Simulation summary

PBE0-D3(BJ)/SMD//B3LYP-D4 gives the cleavage of the Ti–O bond of the titanium silicate cluster model Ti(OH)3-OSi(OH)3 by HF2⁻ in water (3 additional explicit water molecules, 1 M etchant, pathway in which the metal first binds the incoming group) (remark: this method missed its lab check; includes the metal's uptake of water; the metal may hold too few waters; forms with a further bridge, which can be much lower, were left out) a G_rel of intermediate 3 (bond intact, new non-H2O ligand on metal, zero at separated reactants, 25 °C) of -22.6 kJ mol⁻¹, a Gibbs free energy of the fourth transition state (Ti-O bond cleavage) relative to the separated reactants at 25 °C of -18.7 kJ mol⁻¹ and a G_rel of the product complex (25 °C, reference: infinitely separated reactants) of -35.5 kJ mol⁻¹.
r2SCAN+rVV10//rev-vdW-DF2 gives the reaction IrH(CO)4(g) + 9/4 O2(g) → Ir(s) + 4 CO2(g) + 1/2 H2O(g) (remark: this method missed its lab check, putting depositions too far uphill) a reaction energy (electronic) of -11.37 eV, a ΔG_rxn (200 °C, each gas at 1 bar) of -11.57 eV, a ΔG_rxn (300 °C, each gas at 1 bar) of -11.64 eV and a ΔG_rxn (400 °C, each gas at 1 bar) of -11.72 eV.